DFT results

When C1 Hf1 Si1 V1 (P4/mmm, no. 123) (fixed HfZrCSi cell) is calculated with PBE, the magnetic moment is 0.22 μB/atom.
We ran LDA+SOC on Ge1 Ni3 (Pm-3m, no. 221) (fixed Ni3Sn cell) and found that its magnetic moment is 0.00 μB/atom.
We ran PBEsol on MoAg2 (Immm) and found that its magnetic moment is 0.21 μB/atom.
When Cu1 Ni2 Si1 (Fm-3m, no. 225) (fixed LiNi2Si cell) is calculated with r2SCAN+rVV10, the magnetic moment is 0.00 μB/atom.